HSEsol run on Lu₁₅W₈MoO₄₈ (space group P1) (remark: the magnetic order is undecided) finished: maximum local magnetic moment = 1.56 μ_B, saturation magnetization = 0.04 T
r²SCAN run on Mo3Si4 (space group I4/mmm) (remark: −0.46 eV on another face) finished: ΔE_O* (r2SCAN) = -0.99 eV